Compound; Symmetry; Case; Method; Result
AlCa₃O₄F; I4/mcm, No. 140; -; r2SCAN meta-GGA; calculated band gap 5.52 eV
Be₂Si₂P₃Bi; C2, No. 5; -; PET-OMAD-S (machine-learned potential); "shear modulus (Hill average) 50.70 GPa; Young's modulus (Hill average) 125.8 GPa; Poisson's ratio (Hill average) 0.241; longitudinal speed of sound in a polycrystal 5.929 km/s; transverse speed of sound in a polycrystal 3.463 km/s; elastic Debye temperature 432.6 K"
InPbCsCl₆; P312, No. 149; +1.5% biaxial strain in the (0001) plane; HSE06 hybrid DFT; calculated band gap 4.65 eV
VTiO₄; I4₁md, No. 109; +2% uniaxial strain along [100], other dimensions held; MGGAC; net moment 0.17 μB per atom